formula & symmetry & case & experimental value & theory & remark & work function [eV] \\
\hline
AgCo(11-20) & R-3m, No. 166 & 9.5 Å thick layer & - & WC & - & 4.01 \\
α-titanium tribromide & - & isolated sheet, 2-layer slab & - & PBE+D3(BJ) & - & 4.96 \\
BiIn$_2$(11-20) & P6$_3$/mmc, No. 194 & 10.8 Å thick layer & - & PW91 & - & 3.85 \\
GaSeTeTl & R3m, No. 160 & isolated sheet, 1L nanosheet & - & DFT-LDA & doubtful & 4.72 \\
NiSi & - & (001) film, about 11 Å thick, with Co for the outermost Ni & - & DFT (PBE) & - & 4.46 \\
GeSSe$_3$Sn & - & Al$_{\mathrm{Ge}}$ center in a sheet, Al doping level: 16.7% & - & WC & doubtful & 6.04 \\
Al$_4$La(100) & I4/mmm, No. 139 & 4.3 Å thick layer & - & WC & - & 3.76 \\
B$_4$Co$_2$Mo & - & (001) slab, ~12 Å thick, outermost Co replaced by Ni & - & DFT-LDA & - & 5.34 \\
NiTeSe & P3m1 & (11-20) surface, 5.5 Å film & - & DFT-LDA & - & 5.13 \\
S$_3$Sb$_4$SeTe$_2$ & - & neutral Te$_{\mathrm{Sb}}$ center (site 1 of 4) in a sheet, supercell of 20 atoms & - & DFT (PBEsol) & doubtful & 4.49 \\
N$_2$TiZr(110) & P4/mmm, No. 123 & 4.4 Å thick layer & - & DFT (PBE) & - & 2.54 \\
MoNb$_2$Si$_6$(001) & C222, No. 21 & 13.1 Å thick layer & - & r2SCAN meta-GGA & - & 3.87 \\
CuNi$_2$Zn(110) & Fm-3m, No. 225 & 6.0 Å thick layer & - & DFT (PBEsol) & - & 4.96 \\
tantala & - & (010) slab, ~13 Å thick, outermost O replaced by Se & - & DFT (PBEsol) & - & 4.40 \\
AsCuSiZr(100) & P4/nmm, No. 129 & 7.3 Å thick layer & - & DFT (PBE) & - & 4.60 \\
NbWS4 & Pmma & sheet, 1 layer & - & DFT (PBEsol) & - & 5.94 \\
AgTi(100) & P4/nmm, No. 129 & 7.1 Å thick layer & - & r2SCAN meta-GGA & - & 3.54 \\
CrB-type calcium monosilicide(001) & - & 7.8 Å thick layer & - & DFT (PBE) & - & 3.43 \\
Al$_6$NbTa(010) & C2/m, No. 12 & 5.7 Å thick layer & - & DFT (PBEsol) & - & 4.47 \\
nickel hydride & - & (001) slab, ~7 Å thick, outermost Ni replaced by Li & - & DFT (PBE) & - & 2.82 \\
hafnium digermanide(001) & Cmcm, No. 63 & 3.7 Å thick layer & - & r2SCAN meta-GGA & - & 4.38 \\
titanium nitride(001) & - & 8.5 Å thick layer & TiN (Fm-3m): work function 4.7 eV & RPBE & - & 2.46 \\
ScTe$_{10}$V & Amm2, No. 38 & isolated sheet, 1L nanosheet & - & DFT-LDA & doubtful & 4.77 \\
cuprostibite (dicopper antimonide) & - & (001) surface plane, 18.4 Å thick layer & - & PBE+D3(BJ) & - & 4.32 \\
titanium monoboride(001) & Pnma, No. 62 & 9.1 Å thick layer & - & DFT-LDA & - & 3.90 \\
Cl$_4$FeNi & C2/m, No. 12 & isolated sheet, 2-layer slab & - & DFT-LDA & - & 5.92 \\
AuCuHf$_2$Zr$_2$(100) & C2/m, No. 12 & 11.2 Å thick layer & - & DFT (PBE) & - & 3.98 \\
orthorhombic indium monosulfide(010) & - & 5.3 Å thick layer & - & DFT (PBEsol) & - & 4.55 \\
NbRu$_2$Ti(110) & Fm-3m, No. 225 & 4.4 Å thick layer & - & r2SCAN meta-GGA & - & 4.33 \\
CrHfN$_3$Ta(010) & Imm2, No. 44 & 4.4 Å thick layer & - & DFT (PBEsol) & - & 3.28 \\
NiPtSi$_2$ & - & (010) slab, ca. 12 Å thick, in the ordered crystal's own setting, outermost Pt sites occupied by Ir & - & r2SCAN meta-GGA & - & 4.81 \\
MgPb(100) & C2/m, No. 12 & 5.5 Å thick layer & - & DFT-LDA & - & 4.12 \\